## ZrTa3Al2C2 (P3m1), (11-20) facet, 7.8 Å thick
HSE06 results
density of states within about 0.2 eV of the Fermi level: 0.359 states/eV per atom

## Nb2Mo (I4/mmm), (001) facet, 19.4 Å thick
r2SCAN results
density of states within about 0.2 eV of the Fermi level: 0.935 states/eV per atom

## Mo2Zn (P-3m1)
PBEsol results
density of states within about 0.2 eV of the Fermi level: 0.394 states/eV per atom
mean Fermi velocity: 5.710 10⁵ m/s
shear modulus (Hill average): 69.62 GPa
Young's modulus (Hill average): 188.8 GPa
elastic constant C11: 357.2 GPa
elastic constant C12: 173.3 GPa

## La3BiSe2 (P-3m1)
HSE06 results
density of states within about 0.2 eV of the Fermi level: 0.375 states/eV per atom

## SrMgZnGa2 (I-4m2), (100) facet, 6.5 Å thick
vdW-DF3-opt1 results
density of states within about 0.2 eV of the Fermi level: 0.647 states/eV per atom

## Hf3VAl2C2 (P3m1)
PBEsol results
density of states within about 0.2 eV of the Fermi level: 0.457 states/eV per atom

## ordered Hf0.8Ti0.2N (I4/m), (110) facet, 5.0 Å thick
PBEsol results
density of states within about 0.2 eV of the Fermi level: 0.458 states/eV per atom

## Co3Cu4 (R3m)
PBEsol results
density of states within about 0.2 eV of the Fermi level: 0.665 states/eV per atom
spin polarisation near the Fermi level: -49.60 %
largest spin moment on one atom: 1.631 μB

## PtCu3 (I4/mmm), (100) facet, 7.4 Å thick
PBEsol results
density of states within about 0.2 eV of the Fermi level: 0.364 states/eV per atom

## MgSc2Au4In (R-3m), (11-20) facet, 11.7 Å thick
AM05 results
density of states within about 0.2 eV of the Fermi level: 0.540 states/eV per atom

## LaNiCuAl2 (P4/nmm), (100) facet, 6.3 Å thick
rMS-RPBEl results
density of states within about 0.2 eV of the Fermi level: 0.813 states/eV per atom

## Ag3Zn3Al (P63/m), (0001) surface, 11.1 Å film
PBEsol results
remark: doubtful
density of states within about 0.2 eV of the Fermi level: 0.239 states/eV per atom